Simulation summary

| compound | symmetry | system | theory | remark | result | experiment |
|---|---|---|---|---|---|---|
| AlGaS2Se | Cmc21 | -0.8% biaxial strain in the (010) plane | DD-r2SCANH | - | calculated lowest direct band-gap energy E_dir 3.827 eV | - |
| In2Al4P3Sb3 | P3m1 | -2% biaxial strain in the (0001) plane | HSE06 | - | calculated lowest direct band-gap energy E_dir 0.267 eV | - |
| Hg2 In1 Li1 S2 Se2 | P-4, tetragonal | -1% biaxial strain in the (001) plane | HSE03 | - | calculated lowest direct band-gap energy E_dir 1.332 eV | - |
| Ba2 O6 Pb1 Ti1 | Fm-3m, cubic | +3% biaxial strain in the (001) plane | HSE06 | - | calculated lowest direct band-gap energy E_dir 2.586 eV | - |
| As4 N3 O6 Rb1 | P6/mmm, hexagonal | on the lattice of KAs4N3O6 | LDA | - | calculated lowest direct band-gap energy E_dir 3.232 eV | - |
| Pt3 S4 Se4 Sn1 | P3m1, trigonal | at 0.5 GPa | HSE06+D3(BJ) | - | calculated lowest direct band-gap energy E_dir 1.262 eV | - |
| Ga2Se2Te | I41md | +1.5% biaxial strain in the (001) plane | r2SCANh | - | calculated lowest direct band-gap energy E_dir 2.704 eV | - |
| InGa4Sb5 | Imm2 | on the lattice of InAl4Sb5 | GW (G0W0 from r2SCAN) | - | calculated lowest direct band-gap energy E_dir 0.600 eV | - |
| Pt1 S8 Sn1 Ti2 | P3m1, trigonal | - | r2SCAN+rVV10 | - | calculated lowest direct band-gap energy E_dir 0.639 eV | - |
| Co1 F6 Mn1 | R-3, rhombohedral | - | HISS | - | calculated lowest direct band-gap energy E_dir 3.210 eV; largest atomic spin magnetic moment 2.747 Bohr magnetons | - |
| In2 La2 S5 Se1 | Cm, monoclinic | on the lattice of Y2In2SeS5 | optB88-vdW | - | calculated lowest direct band-gap energy E_dir 0.762 eV | - |
| Br1 Ir1 Te1 | C2/m, monoclinic | - | HSE06+D3(BJ) | - | calculated lowest direct band-gap energy E_dir 1.511 eV | - |
| C3H9ClSi | P21/m | +3% biaxial strain in the (100) plane | HSE12s | - | calculated lowest direct band-gap energy E_dir 7.242 eV | - |
| MgBi2O4 | C2/m | on the lattice of CdBi2O4 | HSE06 | - | calculated lowest direct band-gap energy E_dir 3.197 eV; harmonic mean of the directional hole effective masses 1.262 mₑ | - |
| Mg2 S1 Se4 Te1 Zn4 | Cm, monoclinic | - | HSE06 | - | calculated lowest direct band-gap energy E_dir 2.579 eV; harmonic mean of the directional hole effective masses 0.392 mₑ | - |
| Br1 Cl1 In2 Te2 | Cm, monoclinic | - | MS-PBEl | - | calculated lowest direct band-gap energy E_dir 1.845 eV | - |
| Ga1 Rb1 Te2 | Ama2, orthorhombic | - | mBJ | - | calculated lowest direct band-gap energy E_dir 2.233 eV | - |
| C5FeO5 | C2/c | at 1.5 GPa | HSE06+D3 | - | calculated lowest direct band-gap energy E_dir 4.841 eV | - |
| P5 Y1 | P2_1/m, monoclinic | +1% uniaxial strain along [100] | HSE06 | - | calculated lowest direct band-gap energy E_dir 1.374 eV; strain energy per atom 0.569 meV per atom; axial stress under uniaxial loading (tensile positive) 0.970 GPa | - |
| C4H2N10O7 | Pc, monoclinic | - | HSE06+D3(BJ) | - | calculated lowest direct band-gap energy E_dir 3.225 eV | - |
| O1 Zn1 | P3m1, trigonal | +1.2% biaxial strain in the (0001) plane | HSE06 | - | calculated lowest direct band-gap energy E_dir 2.439 eV; median energy of optical excitations 10.07 eV | unstrained O1 Zn1 (P63mc): band gap = 3.44 eV |
| CSe2 | P42/mnm | at 4 GPa | LDA | - | calculated lowest direct band-gap energy E_dir 1.605 eV | - |
| Co1 O2 Rb1 | P6_3/mmc, hexagonal | - | PBEsol | doubtful | calculated lowest direct band-gap energy E_dir 1.016 eV | - |
| LiTiRhGe | F-43m | - | HSE06 | - | calculated lowest direct band-gap energy E_dir 2.306 eV | - |
| As1 Au1 Cu1 K4 P1 | Cm, monoclinic | - | HSE06 | - | calculated lowest direct band-gap energy E_dir 1.829 eV; harmonic mean of the directional hole effective masses 1.482 mₑ | - |
| Cd6 Hg1 S2 Te8 Zn3 | P1, triclinic | - | HSE06 | - | calculated lowest direct band-gap energy E_dir 1.314 eV | - |
| GeSi2 | P-3m1 | -1.2% biaxial strain in the (0001) plane | rSCAN | - | calculated lowest direct band-gap energy E_dir 0.990 eV | - |
| Cd1 Pb3 S4 | R-3m, rhombohedral | on the lattice of Pb3CdSe4 | PBE0 | - | calculated lowest direct band-gap energy E_dir 1.875 eV | - |
| As1 B2 Sb1 | P-4m2, tetragonal | - | LDA | - | calculated lowest direct band-gap energy E_dir 0.441 eV | - |
| stannite Cu2ZnGeS4 | - | +3% uniaxial strain along [001], other dimensions held | HSE06 | - | calculated lowest direct band-gap energy E_dir 1.698 eV; median energy of optical excitations 6.802 eV; strain energy per atom 3.917 meV per atom; axial stress under uniaxial loading (tensile positive) 2.972 GPa | unstrained Cu2ZnGeS4 (stannite, I-42m): band gap = 2.25 eV (300 K, direct) |
| NbOBrI2 | C2/m | at 4 GPa | GW (G0W0 from r2SCAN) | - | calculated lowest direct band-gap energy E_dir 1.916 eV | - |
| SrGeF | R-3m | - | PBEsol | - | calculated lowest direct band-gap energy E_dir 0.565 eV | - |